Computed values

- dangling bond on an In atom bonded to two As and one O, close to the interface of In-terminated InAs(001) with Al₂O₃, 0.7 Å into the InAs from interface 2, the lower cation-terminated (001) face of InAs against Al2O3, total charge 0, reaction: among the atoms of In• + HF, a step that breaks In-As and F-H and forms In-O, In-H and Al-F: LC-ωPBE (remark: one path at one site in one model; a more direct path may be much lower; not checked against measurements) energy of the transition state with respect to the neutral dangling bond plus free HF 1.05 eV